Calculations on the (111) Ag surface with the study of adsorption in BEEF-vdW (on RPBE's structures) yield a BEEF-vdW ensemble spread in ΔE_ads(COOH) of 0.19 eV, a Bayesian error estimate σ for the difference in COOH and HCOO adsorption energies (BEEF-vdW) of 0.15 eV and a BEEF-vdW ensemble spread in ΔE_ads(HCOO) of 0.23 eV.